1. Pt4Co2Ge3 (space group Amm2): PET-OMat-S (machine-learned potential) (remark: without LO-TO splitting) top zone-centre optical mode 259 cm⁻¹